First-principles data

[r²SCAN] Pb2TmSbO6 (C2/m) (remark: 4f levels left out): calculated min. direct gap = 2.90 eV